Within DFT (r2SCAN), tetragonal Li2PdH2 (I4/mmm, no. 139) is found to have a formation energy from the elements of -0.46 eV atom⁻¹.